Simulation summary

baddeleyite-type titanium(IV) oxide in P2₁/c, monoclinic
functional: r2SCAN+rVV10
density: 4.61 g/cm3
energy above the convex hull of competing phases: 27 meV per atom
cohesive energy (E_coh): 6.89 eV/atom
experiment: density 4.72 g/cm³ (akaogiite); TiO2 (phase not stated): cohesive energy 1913 kJ/mol, or 6.609 eV per atom (atomisation enthalpy at 298 K)

tetragonal Cs₂SnGe in I-4c2, tetragonal, temperature: 300
functional: Boltzmann equation in r2SCAN
isotropic average of the lattice thermal conductivity at room temperature at the r2SCAN level: 0.20 W m⁻¹ K⁻¹
lattice contribution to the thermal conductivity along the least conducting axis at room temperature, calculated by solving the BTE with the r²SCAN functional: 0.18 W m⁻¹ K⁻¹
κph anisotropy ratio (max/min, 300 K, r2SCAN-BTE): 1.17
mean relative phonon linewidth at room temperature (BTE, r2SCAN): 6.67 %
r2SCAN BTE coherent share of κ_lat at room temperature: 58.57 %

tetragonal TaNb₅Sn₂ in P-4m2, tetragonal
functional: r²SCAN
line resistivity at 8 nm linewidth and 300 K (square cross-section, r2SCAN): 156.9 uOhm cm

Mn4Ti3Ge5O20 in P-1
functional: HSE06, on the structure from r2SCAN+U
electronic dielectric constant: 3.98

trigonal ScWMoB₆ in P3m1, trigonal
functional: r²SCAN
V/N: 9.3 A^3/atom

Ac2BeO4 in Pnma
functional: r²SCAN
density: 9.15 g/cm3
cohesive energy (E_coh): 6.59 eV/atom

Zr2HgZn2 in P4/mbm
functional: r²SCAN
V/N: 18.7 A^3/atom

LiAgSe in P4/nmm
functional: r2SCAN+D4
V/N: 19.3 A^3/atom

monoclinic MgCdZn₂Te₄ in Pm, monoclinic, carriers: both
functional: HSE06
smallest HSE06 direct gap between the first and second conduction bands near the band edge (up to 5 eV): 0.82 eV
smallest principal hole effective mass (HSE06): 0.33 m0
largest principal hole effective mass (HSE06): 1.36 m0
assured m*_DOS,h (HSE06): 0.48 m0
valence-band Nv*K* at the HSE06 level: 1.0
assured HSE06 complexity factor for holes: 1.0

monoclinic CsBiSb in C2/m, monoclinic, temperature: 600, bands: hse06, carriers: holes, doping: 19
functional: derived from strained cells' stresses (r2SCAN+rVV10)
longitudinal speed of sound: 2.1 km/s

monoclinic La₂Ti₄O₁₁ in P2₁, monoclinic
functional: r²SCAN
density: 5.47 g/cm3
energy above the convex hull of competing phases: 102 meV per atom
cohesive energy (E_coh): 6.84 eV/atom

Pb3Cu8ZnO8 in P2, temperature: 300
functional: Boltzmann equation in the hybrid HSE06
Tr(κph)/3 at room temperature at the HSE06 level: 2.79 W m⁻¹ K⁻¹
phonon thermal conductivity κph in the direction where it is lowest, from the Boltzmann equation with HSE06 at room temperature: 2.31 W m⁻¹ K⁻¹
max-to-min anisotropy ratio of the phonon thermal conductivity at room temperature from HSE06 BTE calculations: 1.45
HSE06-BTE average phonon linewidth normalized by frequency at room temperature: 2.07 %
relative weight of the Wigner coherence term in κ_lat at room temperature (BTE with the HSE06 hybrid functional): 8.78 %